DFT results

| Formula | Case | Method | Remark | Barrier to permeation (highest point of the easiest path through the glass, relative to the free gas) [eV] | Barrier to diffusion (highest point of the easiest path through the glass, relative to the lowest site) [eV] |
|---|---|---|---|---|---|
| densified glassy SiO2 | one He atom, at the bottleneck of one simulation cell, within a ring of 8 Si and 8 O, centered 1.93 Å from the nearest atom of the unperturbed glass, shortest contact He···O 2.23 Å | rev-vdW-DF2 on r²SCAN+rVV10 geometries | not checked against measurements; the glass is a bond-switching model | 0.53 | 0.55 |